With r2SCAN on HSE06 geometries, we obtain for a Nb_Al center in sapphire (Al2O3) (charge 0, spin 1, about C3 symmetry, nucleus: Nb with 6 O at 2.04 to 2.13 Å, part of the defect and with the most spin) (remark: transition-metal guests' couplings missed their lab check; the orbital term is left out, and may be large; in a test radical the isotropic part was over 25% off the all-electron value) an axial part (A∥ − A_iso)/2 of the niobium-93 hyperfine tensor of -35.1 MHz.
Calculations on Nb on Hf's site next to Si on Hf's site in monoclinic HfO2 (space group P21/c) (charge -1, spin 1, about C1 symmetry, nucleus: Nb with 7 O at 2.10 to 2.31 Å, part of the defect and with the most spin) with DD-PBE0 on HSE06 geometries (remark: transition-metal guests' couplings missed their lab check; the orbital term is left out, and may be large) yield an axial part (A∥ − A_iso)/2 of the niobium-93 hyperfine tensor of -22.5 MHz.
With DD-PBE0 on HSE06 geometries, we obtain for a Nb_Ga center in beta-Ga2O3 (charge +1, spin 1/2, on the Ga site with 6 O at a mean 2.00 Å, about Cs symmetry, nucleus: Nb with 6 O at 1.97 to 2.14 Å, part of the defect and with the most spin) (remark: transition-metal guests' couplings missed their lab check; the orbital term is left out, and may be large) an axial part (A∥ − A_iso)/2 of the niobium-93 hyperfine tensor of -106 MHz.
With DD-PBE0 on HSE06 geometries, we obtain for a Nb_C center in cubic diamond (C) (charge -1, spin 1, about Td symmetry, nucleus: Nb with 12 C at 1.90 to 2.59 Å, part of the defect and with the most spin) (remark: transition-metal guests' couplings missed their lab check; the orbital term is left out, and may be large) an axial part (A∥ − A_iso)/2 of the niobium-93 hyperfine tensor of 0.00 MHz.
With DD-PBE0 on HSE06 geometries, we obtain for the Sc_Zr–Nb_Zr complex in monoclinic ZrO2 (charge -1, spin 1/2, about C1 symmetry, nucleus: Nb with 7 O at 1.96 to 2.31 Å, part of the defect and with the most spin) (remark: transition-metal guests' couplings missed their lab check; the orbital term is left out, and may be large) an axial part (A∥ − A_iso)/2 of the niobium-93 hyperfine tensor of 109 MHz.